Simulation summary

[r2SCAN meta-GGA] a-InGaZnO (In:Ga:Zn = 2:3:1), O atom (bonded to 2 Ga and 1 Zn; 2.86 Å from the defect) at an O vacancy holding one H (charge +1; as H on metal; the missing O was bonded to 2 In and 2 Ga; nearest metals Ga at 1.9 Å, In at 2.3 Å, Ga at 2.5 Å, In at 2.8 Å and Ga at 3.6 Å) (remark: not checked against measurements; a learned potential made the glass; without the cell's charged background, about 0.2 eV higher per unit of positive charge; with the core hole its sign may differ): initial-state contribution to the O 1s binding energy shift from the average over O atoms in the defect-free film = 0.02 eV, defect-induced initial-state shift in the O 1s binding energy of the same atom = 0.00 eV
[r2SCAN meta-GGA] a-InGaZnO (In:Ga:Zn = 3:2:1), O atom (bonded to 2 In and 2 Zn; 2.53 Å from the defect) at an O vacancy holding one H (charge -1; as H on metal; the missing O was bonded to 1 In, 1 Ga and 2 Zn; nearest metals Ga at 1.8 Å, Zn at 1.8 Å, In at 2.4 Å, Zn at 2.4 Å and Ga at 2.6 Å) (remark: not checked against measurements; a learned potential made the glass; it may ionize in a larger cell; metals trap two of the electrons, and in HSE06 such forms are almost never as stable as charge +1; without the cell's charged background, about 0.2 eV higher per unit of positive charge; with the core hole its sign may differ): initial-state contribution to the O 1s binding energy shift from the average over O atoms in the defect-free film = 0.11 eV, defect-induced initial-state shift in the O 1s binding energy of the same atom = 0.23 eV
[r2SCAN meta-GGA] amorphous ternary oxide containing indium and gallium in a mole ratio of 1 to 2, O atom (bonded to 3 In; 3.84 Å from the defect) at an O vacancy (charge 0; the missing O was bonded to 2 In and 1 Ga; nearest metals Ga at 1.5 Å, In at 1.8 Å, In at 2.3 Å, Ga at 3.4 Å and Ga at 3.4 Å) (remark: not checked against measurements; a learned potential made the glass; with the core hole its sign may differ): initial-state contribution to the O 1s binding energy shift from the average over O atoms in the defect-free film = 0.16 eV, defect-induced initial-state shift in the O 1s binding energy of the same atom = -0.02 eV
[r2SCAN meta-GGA] amorphous ternary oxide containing indium and gallium in a mole ratio of 1 to 5, O atom (bonded to 3 Ga; 3.84 Å from the defect) at an O vacancy holding one H (charge +1; as H on metal; the missing O was bonded to 1 In and 2 Ga; nearest metals Ga at 1.7 Å, In at 2.1 Å, Ga at 2.3 Å, Ga at 3.2 Å and Ga at 3.4 Å) (remark: not checked against measurements; a learned potential made the glass; without the cell's charged background, about 0.2 eV higher per unit of positive charge; with the core hole its sign may differ): initial-state contribution to the O 1s binding energy shift from the average over O atoms in the defect-free film = 1.03 eV, defect-induced initial-state shift in the O 1s binding energy of the same atom = 0.33 eV
[r2SCAN meta-GGA] amorphous ternary oxide containing indium and gallium in a mole ratio of 2 to 1, O atom (bonded to 3 In and 1 Ga; 3.04 Å from the defect) at interstitial H (charge -1; as H on metal; nearest metals In at 1.8 Å, In at 2.0 Å, In at 3.0 Å, In at 3.4 Å and Ga at 3.5 Å) (remark: not checked against measurements; a learned potential made the glass; usually not the lowest form at this charge; includes a lasting rearrangement of the glass; without the cell's charged background, about 0.2 eV higher per unit of positive charge; with the core hole its sign may differ): initial-state contribution to the O 1s binding energy shift from the average over O atoms in the defect-free film = 0.17 eV, defect-induced initial-state shift in the O 1s binding energy of the same atom = -0.13 eV
[r2SCAN meta-GGA] a-InGaZnO (In:Ga:Zn = 1:1:4), O atom (bonded to 1 Ga and 2 Zn; 2.70 Å from the defect) at interstitial H (charge -1; as H on metal; nearest metals Zn at 1.6 Å, Zn at 1.7 Å, In at 2.9 Å, In at 2.9 Å and Zn at 3.0 Å) (remark: not checked against measurements; a learned potential made the glass; usually not the lowest form at this charge; without the cell's charged background, about 0.2 eV higher per unit of positive charge; with the core hole its sign may differ): initial-state contribution to the O 1s binding energy shift from the average over O atoms in the defect-free film = -0.09 eV, defect-induced initial-state shift in the O 1s binding energy of the same atom = -0.08 eV
[r2SCAN meta-GGA] a-InGaZnO (In:Ga:Zn = 1:3:6), O atom (bonded to 1 In, 1 Ga and 1 Zn; 2.82 Å from the defect) at an O vacancy holding one H (charge -1; as H on metal; the missing O was bonded to 1 In, 1 Ga and 2 Zn; nearest metals Zn at 1.9 Å, Zn at 2.0 Å, Ga at 2.0 Å, In at 2.2 Å and Zn at 2.8 Å) (remark: not checked against measurements; a learned potential made the glass; it may ionize in a larger cell; metals trap two of the electrons, and in HSE06 such forms are almost never as stable as charge +1; without the cell's charged background, about 0.2 eV higher per unit of positive charge; with the core hole its sign may differ): initial-state contribution to the O 1s binding energy shift from the average over O atoms in the defect-free film = -0.16 eV, defect-induced initial-state shift in the O 1s binding energy of the same atom = -0.01 eV
[r2SCAN meta-GGA] amorphous In-Ga oxide (In:Ga = 1:1), O atom (bonded to 1 In and 2 Ga; to 1 In and 3 Ga without the defect; 3.58 Å from the defect) at interstitial H (charge +1; as a hydroxyl; nearest metals Ga at 2.3 Å, Ga at 2.5 Å, In at 2.7 Å, In at 2.8 Å and Ga at 3.3 Å) (remark: not checked against measurements; a learned potential made the glass; includes a lasting rearrangement of the glass; without the cell's charged background, about 0.2 eV higher per unit of positive charge; with the core hole its sign may differ): initial-state contribution to the O 1s binding energy shift from the average over O atoms in the defect-free film = -0.31 eV, defect-induced initial-state shift in the O 1s binding energy of the same atom = -0.07 eV
[r2SCAN meta-GGA] a-InGaZnO (In:Ga:Zn = 10:1:1), O atom (bonded to 2 In and 1 Ga; 2.80 Å from the defect) at an O vacancy holding one H (charge +1; as H on metal; the missing O was bonded to 2 In and 1 Ga; nearest metals Ga at 2.0 Å, In at 2.3 Å, In at 2.7 Å, Zn at 3.7 Å and Ga at 3.8 Å) (remark: not checked against measurements; a learned potential made the glass; without the cell's charged background, about 0.2 eV higher per unit of positive charge; with the core hole its sign may differ): initial-state contribution to the O 1s binding energy shift from the average over O atoms in the defect-free film = 0.11 eV, defect-induced initial-state shift in the O 1s binding energy of the same atom = 0.13 eV
[r2SCAN meta-GGA] Ga2O3 in the amorphous phase, O atom (bonded to 4 Ga; 2.57 Å from the defect) at interstitial H (charge +1; as a hydroxyl; nearest metals Ga at 2.4 Å, Ga at 2.4 Å, Ga at 2.6 Å, Ga at 2.7 Å and Ga at 3.4 Å) (remark: not checked against measurements; a learned potential made the glass; without the cell's charged background, about 0.2 eV higher per unit of positive charge; with the core hole its sign may differ): initial-state contribution to the O 1s binding energy shift from the average over O atoms in the defect-free film = 1.63 eV, defect-induced initial-state shift in the O 1s binding energy of the same atom = 0.32 eV
[r2SCAN meta-GGA] amorphous In-Zn oxide (In:Zn = 5:1), O atom (bonded to 4 In; 3.15 Å from the defect) at interstitial H (charge -1; as H on metal; nearest metals In at 1.8 Å, In at 2.3 Å, In at 2.4 Å, In at 3.6 Å and In at 3.7 Å) (remark: not checked against measurements; a learned potential made the glass; usually not the lowest form at this charge; includes a lasting rearrangement of the glass; without the cell's charged background, about 0.2 eV higher per unit of positive charge; with the core hole its sign may differ): initial-state contribution to the O 1s binding energy shift from the average over O atoms in the defect-free film = 0.44 eV, defect-induced initial-state shift in the O 1s binding energy of the same atom = 0.23 eV
[r2SCAN meta-GGA] amorphous ternary oxide containing gallium and zinc in a mole ratio of 1 to 1, O atom (bonded to 2 Ga and 1 Zn; to 2 Ga and 2 Zn without the defect; 2.86 Å from the defect) at an O vacancy holding two H (charge 0; as two H on metals; the missing O was bonded to 2 Ga and 1 Zn; nearest metals Ga at 1.7 Å, Ga at 2.9 Å, Ga at 3.1 Å, Zn at 3.6 Å and Ga at 3.7 Å) (remark: not checked against measurements; a learned potential made the glass; includes a lasting rearrangement of the glass; with the core hole its sign may differ): initial-state contribution to the O 1s binding energy shift from the average over O atoms in the defect-free film = 0.29 eV, defect-induced initial-state shift in the O 1s binding energy of the same atom = -0.24 eV
[r2SCAN meta-GGA] a-InGaZnO (In:Ga:Zn = 2:1:2), O atom (bonded to 1 Ga and 3 Zn; 3.40 Å from the defect) at an O vacancy holding one H (charge -1; as H on metal; the missing O was bonded to 2 In and 2 Zn; nearest metals In at 2.0 Å, Zn at 2.0 Å, In at 2.1 Å, Zn at 2.3 Å and Ga at 3.4 Å) (remark: not checked against measurements; a learned potential made the glass; it may ionize in a larger cell; metals trap two of the electrons, and in HSE06 such forms are almost never as stable as charge +1; without the cell's charged background, about 0.2 eV higher per unit of positive charge; with the core hole its sign may differ): initial-state contribution to the O 1s binding energy shift from the average over O atoms in the defect-free film = -0.16 eV, defect-induced initial-state shift in the O 1s binding energy of the same atom = -0.01 eV
[r2SCAN meta-GGA] amorphous ternary oxide containing gallium and zinc in a mole ratio of 5 to 1, O atom (bonded to 3 Ga; to 4 Ga without the defect; 2.25 Å from the defect) at an O vacancy (charge +2; the missing O was bonded to 3 Ga; nearest metals Ga at 2.0 Å, Ga at 2.1 Å, Ga at 2.7 Å, Ga at 2.7 Å and Zn at 3.2 Å) (remark: not checked against measurements; a learned potential made the glass; without the cell's charged background, about 0.2 eV higher per unit of positive charge; with the core hole its sign may differ): initial-state contribution to the O 1s binding energy shift from the average over O atoms in the defect-free film = 0.69 eV, defect-induced initial-state shift in the O 1s binding energy of the same atom = 0.40 eV
[r2SCAN meta-GGA] a-InGaZnO (In:Ga:Zn = 3:1:1), O atom (bonded to 4 In; 3.14 Å from the defect) at interstitial H (charge -1; as a hydroxyl; nearest metals In at 2.6 Å, Zn at 2.8 Å, In at 2.8 Å, In at 2.9 Å and In at 3.0 Å) (remark: not checked against measurements; a learned potential made the glass; it may ionize in a larger cell; metals trap two of the electrons, and in HSE06 such forms are almost never as stable as charge +1; includes a lasting rearrangement of the glass; without the cell's charged background, about 0.2 eV higher per unit of positive charge; with the core hole its sign may differ): initial-state contribution to the O 1s binding energy shift from the average over O atoms in the defect-free film = -0.45 eV, defect-induced initial-state shift in the O 1s binding energy of the same atom = -0.43 eV
[r2SCAN meta-GGA] amorphous ternary oxide containing indium and zinc in a mole ratio of 2 to 1, O atom (neighbours In at 2.14 Å (which has 5 O), In at 2.17 Å (6 O), In at 2.19 Å (5 O), In at 2.25 Å (5 O); 2.91 Å from the defect) at an O vacancy (charge +2; the missing O was bonded to 2 In and 2 Zn; nearest metals Zn at 2.0 Å, In at 2.2 Å, Zn at 2.3 Å, In at 2.4 Å and In at 3.6 Å) (remark: not checked against measurements; a learned potential made the glass; includes a lasting rearrangement of the glass; without the cell's charged background, about 0.2 eV higher per unit of positive charge; with the core hole its sign may differ): initial-state contribution to the O 1s binding energy shift from the average over O atoms in the defect-free film = 0.72 eV, defect-induced initial-state shift in the O 1s binding energy of the same atom = 0.76 eV
[r2SCAN meta-GGA] amorphous ternary oxide containing gallium and zinc in a mole ratio of 2 to 1, O atom (bonded to 1 Ga and 2 Zn; 3.19 Å from the defect) at interstitial H (charge -1; as H on metal; nearest metals Zn at 1.7 Å, Zn at 1.7 Å, Ga at 2.5 Å, Ga at 3.1 Å and Ga at 3.3 Å) (remark: not checked against measurements; a learned potential made the glass; usually not the lowest form at this charge; includes a lasting rearrangement of the glass; without the cell's charged background, about 0.2 eV higher per unit of positive charge; with the core hole its sign may differ): initial-state contribution to the O 1s binding energy shift from the average over O atoms in the defect-free film = -0.90 eV, defect-induced initial-state shift in the O 1s binding energy of the same atom = -0.18 eV
[r2SCAN meta-GGA] amorphous ternary oxide containing indium and zinc in a mole ratio of 1 to 5, O atom (bonded to 4 Zn; 2.96 Å from the defect) at interstitial H (charge -1; as a hydroxyl; nearest metals Zn at 2.4 Å, Zn at 2.4 Å, Zn at 2.5 Å, Zn at 2.6 Å and Zn at 2.6 Å) (remark: not checked against measurements; a learned potential made the glass; it may ionize in a larger cell; metals trap two of the electrons, and in HSE06 such forms are almost never as stable as charge +1; includes a lasting rearrangement of the glass; without the cell's charged background, about 0.2 eV higher per unit of positive charge; with the core hole its sign may differ): initial-state contribution to the O 1s binding energy shift from the average over O atoms in the defect-free film = 0.40 eV, defect-induced initial-state shift in the O 1s binding energy of the same atom = 0.16 eV
[r2SCAN meta-GGA] amorphous In2O3, O atom (bonded to 4 In; 3.20 Å from the defect) at an O vacancy with one H 2.8 Å away (charge -1; as H on metal; the missing O was bonded to 4 In; the metals nearest to the vacant site are In at 1.8 Å, In at 2.1 Å, In at 2.1 Å, In at 2.6 Å and In at 3.7 Å) (remark: not checked against measurements; a learned potential made the glass; it may ionize in a larger cell; metals trap two of the electrons, and in HSE06 such forms are almost never as stable as charge +1; without the cell's charged background, about 0.2 eV higher per unit of positive charge; with the core hole its sign may differ): initial-state contribution to the O 1s binding energy shift from the average over O atoms in the defect-free film = -0.15 eV, defect-induced initial-state shift in the O 1s binding energy of the same atom = 0.09 eV
[r2SCAN meta-GGA] a-InGaZnO (In:Ga:Zn = 5:1:3), O atom (bonded to 3 In and 1 Zn; 3.33 Å from the defect) at an O vacancy (charge +2; the missing O was bonded to 2 In and 2 Zn; nearest metals In at 2.1 Å, Zn at 2.4 Å, In at 2.6 Å, Zn at 2.8 Å and Zn at 2.8 Å) (remark: not checked against measurements; a learned potential made the glass; includes a lasting rearrangement of the glass; without the cell's charged background, about 0.2 eV higher per unit of positive charge; with the core hole its sign may differ): initial-state contribution to the O 1s binding energy shift from the average over O atoms in the defect-free film = 0.26 eV, defect-induced initial-state shift in the O 1s binding energy of the same atom = -0.03 eV
[r2SCAN meta-GGA] InGaZnO4 in the amorphous phase, O atom (bonded to 1 Ga and 3 Zn; 3.83 Å from the defect) at an O vacancy holding one H (charge -1; as H on metal; the missing O was bonded to 2 In, 1 Ga and 1 Zn; nearest metals In at 1.8 Å, Zn at 1.9 Å, Ga at 2.3 Å, In at 2.6 Å and Zn at 3.0 Å) (remark: not checked against measurements; a learned potential made the glass; it may ionize in a larger cell; metals trap two of the electrons, and in HSE06 such forms are almost never as stable as charge +1; without the cell's charged background, about 0.2 eV higher per unit of positive charge; with the core hole its sign may differ): initial-state contribution to the O 1s binding energy shift from the average over O atoms in the defect-free film = 0.19 eV, defect-induced initial-state shift in the O 1s binding energy of the same atom = 0.01 eV
[r2SCAN meta-GGA] amorphous ternary oxide containing indium and zinc in a mole ratio of 1 to 3, O atom (bonded to 1 In and 3 Zn; 3.37 Å from the defect) at an O vacancy (charge +2; the missing O was bonded to 1 In and 2 Zn; nearest metals Zn at 2.2 Å, In at 2.2 Å, Zn at 2.2 Å, Zn at 2.5 Å and Zn at 2.8 Å) (remark: not checked against measurements; a learned potential made the glass; without the cell's charged background, about 0.2 eV higher per unit of positive charge; with the core hole its sign may differ): initial-state contribution to the O 1s binding energy shift from the average over O atoms in the defect-free film = 0.04 eV, defect-induced initial-state shift in the O 1s binding energy of the same atom = 0.09 eV
[r2SCAN meta-GGA] a-InGaZnO (In:Ga:Zn = 2:1:3), O atom (bonded to 1 In and 2 Zn; to 2 In and 2 Zn without the defect; 3.11 Å from the defect) at an O vacancy with two H 3.6 and 3.9 Å away (charge +2; as one H on metal and a hydroxyl; the missing O was bonded to 1 In and 3 Zn; the metals nearest to the vacant site are Zn at 1.7 Å, Zn at 2.2 Å, Zn at 2.2 Å, In at 2.5 Å and Zn at 3.0 Å) (remark: not checked against measurements; a learned potential made the glass; without the cell's charged background, about 0.2 eV higher per unit of positive charge; with the core hole its sign may differ): initial-state contribution to the O 1s binding energy shift from the average over O atoms in the defect-free film = 0.09 eV, defect-induced initial-state shift in the O 1s binding energy of the same atom = 0.15 eV
[r2SCAN meta-GGA] amorphous In-Ga-Zn oxide (In:Ga:Zn = 1:1:2), O atom (bonded to 2 In and 2 Zn; 3.63 Å from the defect) at an O vacancy holding one H (charge +1; as H on metal; the missing O was bonded to 1 Ga and 2 Zn; nearest metals Ga at 1.9 Å, Zn at 1.9 Å, Zn at 2.5 Å, Ga at 3.3 Å and Zn at 3.4 Å) (remark: not checked against measurements; a learned potential made the glass; without the cell's charged background, about 0.2 eV higher per unit of positive charge; with the core hole its sign may differ): initial-state contribution to the O 1s binding energy shift from the average over O atoms in the defect-free film = 0.13 eV, defect-induced initial-state shift in the O 1s binding energy of the same atom = 0.28 eV